Simulation summary

Crystal & Space group & Method & Result \\
\hline
Ti2Pt2InBi intermetallic & I-42d, #122 & r2SCAN & NN Ti–Pt separation 2.65 Å; NN Pt–In separation 2.69 Å; NN Pt–Bi separation 2.73 Å \\
Sc7SbS5 & Cmcm, #63 & r2SCAN & elastic constant C44 41.9 GPa; elastic constant C55 51.7 GPa; elastic constant C66 79.9 GPa \\
Ca2Ag4Ga3Al intermetallic & P-4m2, #115 & r2SCAN & V_zz at the Ca nucleus 1.01 ×10²¹ V/m²; EFG asymmetry (Ca) 0.30; Ca quadrupolar coupling constant C_Q (absolute value) 1.00 MHz; highest nuclear quadrupole resonance frequency of calcium 0.212 MHz; V_zz at the Al nucleus -1.21 ×10²¹ V/m²; EFG asymmetry (Al) 0.00 \\
ytterbium magnesium rhenium oxide Yb2MgReO6 & P21/c, #14 & r2SCAN & Re quadrupolar coupling constant C_Q (absolute value) 271 MHz; highest nuclear quadrupole resonance frequency of rhenium 79.5 MHz \\
Ni3Cu intermetallic & P-6m2, #187 & r2SCAN & K_0 195 GPa \\
C14H12Br2CoO6 & C2/c, #15 & r²SCAN+rVV10 & magnetization M 0.09 μ_B/atom \\
La2Zn3Ga4Al intermetallic & P-4m2, #115 & r2SCAN & mean atoms-in-molecules (AIM) charge on La 1.44 e; mean atoms-in-molecules (AIM) charge on Zn -0.31 e; mean atoms-in-molecules (AIM) charge on Ga -0.75 e; mean atoms-in-molecules (AIM) charge on Al 1.03 e \\
scandium vanadium indium carbide Sc2V4In3C3 & C2/c, #15 & r2SCAN & volume 14.7 A^3/atom \\
Li2ZnMnCl6 & R3 & HSE06 & theoretical bandgap energy 4.95 eV \\
WRhIr2 & Ama2 & r2SCAN & volume 14.3 A^3/atom \\
C19H15N2P & P-1, #2 & r²SCAN+rVV10 & ΔE(VB1–VB2) 0.00 eV \\
FePt4 intermetallic & I4/m, #87 & r2SCAN & unscreened intraband plasma energy 4.58 eV; lowest unscreened intraband plasma energy over electric-field directions 4.49 eV; plasmonic FOM (−Re ε/Im ε) at 633 nm 0.44; percentage of solar radiation absorbed by an opaque slab 30 %; visible transmittance T_vis at a film thickness of 10 nm 14 %; energy width ΔE of the hyperbolic window 0.00 eV \\